Calculated properties

a Si vacancy with added 3 H near the interface of Si4O5N2 on Si(001), 1.0 Å into the Si from interface 1
functional: r2SCAN meta-GGA
remark: one site in one model; not checked against measurements
−ΔE for the capture of 3 free H atoms, with q = +1 before and after capture: 8.77 eV
−ΔE for the capture of 3 free H atoms, with q = 0 before and after capture: 8.66 eV
energy gained on binding 3 isolated hydrogen atoms, Fermi level at the VBM of Si: 8.77 eV
energy gained on binding 3 isolated hydrogen atoms, Fermi level at mid-gap of Si: 8.66 eV
binding energy relative to 3 free H atoms (positive if bound), Fermi level at the CBM of Si: 8.66 eV